First-principles data

Formula & Space group & Theory & Lowest optical phonon at the zone centre (negative if imaginary) [cm⁻¹] \\
\hline
MgCd4S5 & R3m & MACE-MPA-0 (machine-learned potential) & 27.50 \\
Ca$_{2}$AuGa & No. 225 & MACE-MPA-0 (machine-learned potential) & 44.45 \\
CaAg2S2 & P-3m1 & SevenNet-0 (machine-learned potential) & 70.88 \\
Sc$_{4}$IrCo$_{2}$ & No. 166 & DFT-PBEsol & 120.5 \\
MgLaPdSi2 & I-4m2 & PET-MAD-S 1.6 (machine-learned potential) & 94.32 \\
LaRh$_{4}$Ge$_{2}$ & No. 136 & DFT-PBEsol & 73.83 \\
Ti5Co7 & P-3m1 & DFT-PBEsol & 72.16 \\
NbW$_{4}$Mo & No. 38 & DFT-PBEsol & 125.0 \\
ScNi$_{2}$Ge$_{2}$ & No. 139 & DFT-PBEsol & 99.78 \\
Y2ScZr3N6 & C2/m & PET-OMat-S (machine-learned potential) & 156.3 \\
Pt$_{3}$AuZn$_{2}$ & No. 123 & DFT-PBEsol & 57.36 \\
ScAlTa$_{2}$O$_{8}$ & No. 65 & DFT-PBEsol & 23.87 \\
Pb4SnSeTe4 & R-3m & DFT-PBEsol & 32.60 \\
InSbSeTe2 & R-3m & SevenNet-l3i5+D3(BJ) (machine-learned potential) & 24.64 \\
In$_{4}$GaTe$_{3}$Se$_{2}$ & No. 160 & DFT-PBEsol & 34.66 \\
In$_{4}$GaAs$_{5}$ & No. 160 & DFT-PBEsol & 31.53 \\